First-principles data

Formula, Space group, Functional, Remark, Result
F-43m InAs(111)A on P-3c1 Mg4Ta2O9(0001), -, r²SCAN+rVV10 with HSE06 band edges, -, E_v(InAs) - E_v(Mg4Ta2O9) 3.63 eV; E_c(InAs) - E_c(Mg4Ta2O9) -1.96 eV
KLaO2(0001) deposited on calcium fluoride (111), -, r²SCAN+rVV10 with HSE06 band edges, -, E_v(KLaO2) - E_v(CaF2) 6.51 eV; E_c(KLaO2) - E_c(CaF2) 2.14 eV
niobium(110)/lithium(110) interface, -, r²SCAN+rVV10, -, work of separation per unit area 1.89 J m-2; minimum distance across the interface d_min 2.80 angstrom; V_CPD 1.47 eV
YInO3/YLuO3 on BaSn0.5Ti0.5O3(001), -, a dielectric-dependent hybrid + spin-orbit coupling, this method failed a lab check: barrier for electrons, E_c(YLuO3) - E_c(YInO3) 2.05 eV
"selenium(10-10) deposited on indium phosphide (111)A, lattice match 2", -, r²SCAN+rVV10 with HSE06 band edges, -, E_v(Se) - E_v(InP) 0.354 eV; E_c(Se) - E_c(InP) 0.547 eV
Pnma NiSi(011) on Pnma CaH2(100), -, r²SCAN+rVV10, -, minimum distance across the interface d_min 1.58 angstrom; interface dipole potential step ΔV 1.46 eV
YMg(100)/AlInAs2(001) [zincblende (100)] interface, -, r²SCAN+rVV10, -, minimum distance across the interface d_min 2.68 angstrom; interface dipole potential step ΔV -1.08 eV
"Fm-3m Pt(110) on P-43m Cu3TaS4(110), fit 2", -, r²SCAN+rVV10, -, minimum distance across the interface d_min 2.30 angstrom; interface dipole potential step ΔV -0.635 eV
Pm-3m LaMg(100) on I-42d MgSiAs2(101), -, r²SCAN+rVV10, this method failed a lab check: work of separation, work of separation per unit area 2.22 J m-2
YNiSb(110)/yttrium fluoride (010) interface, -, r²SCAN+rVV10, -, work of separation per unit area 0.886 J m-2; minimum distance across the interface d_min 2.29 angstrom; interface dipole potential step ΔV 0.846 eV
rhombohedral gallium oxide (01-12) deposited on Rb2PtC2(10-10), -, r²SCAN+rVV10 with HSE06 band edges, -, E_v(Ga2O3) - E_v(Rb2PtC2) -4.69 eV; E_c(Ga2O3) - E_c(Rb2PtC2) -1.54 eV
Y5Pb3, No. 193, r²SCAN, -, work of adhesion on sapphire(0001) (r2SCAN) 1.66 J m-2